[LAK on r2SCAN geometries] GaSb (F-43m) with Si on 3.12% of the Ga sites (5.5×10²⁰ cm⁻³), periodic array of neutral dopants, at the undoped r2SCAN+rVV10 lattice, no spin-orbit coupling (remark: not checked against measurements): ratio of free-electron concentration to dopant concentration = 1
[TASK on r2SCAN geometries] anatase TiO2 (I41/amd) with a 3.12% H fraction on the O sublattice (1.8×10²¹ cm⁻³), periodic dopants in the neutral charge state, lattice vectors of the r2SCAN-relaxed undoped host, spin-orbit effects omitted (remark: not checked against measurements): ratio of free-electron concentration to dopant concentration = 1
[HSE06 on r2SCAN geometries] cubic SrTiO3 (Pm-3m) with La on 12.5% of the Sr sites (2.1×10²¹ cm⁻³), periodic array of neutral dopants, at the undoped r2SCAN lattice, no spin-orbit coupling (remark: not checked against measurements; forms that distort the whole host were lower): ratio of free-electron concentration to dopant concentration = 1